First-principles data

crystal  case  method  remark  result
tetragonal GeO2  Cr-for-Ge substitution, charge +1, spin 1/2, about D2h symmetry, nucleus: Cr with 6 O at 1.84 to 1.88 Å, part of the defect and with the most spin  PBEsol on HSE06 geometries  -  net spin on the atom (in its Voronoi cell) 1.093 electrons
amorphous In-Ga-Zn-O (In:Ga:Zn = 2:1:2)  O atom (bonded to 2 In and 1 Zn at 1.92 to 2.13 Å), quenched sample no. 6, free of defects  DFT-r2SCAN  such values missed their lab check; a learned potential made the glass  quadrupole coupling C_Q of ¹⁷O 2.85 MHz; field-gradient asymmetry η 0.46